Simulation summary

| compound | symmetry | case | theory | density of states within about 0.2 eV of the Fermi energy [states/eV per atom] |
|---|---|---|---|---|
| (110)-oriented Sc4Rh3Cu surface | #123 | 9.0 Å thin film | PBEsol | 0.677 |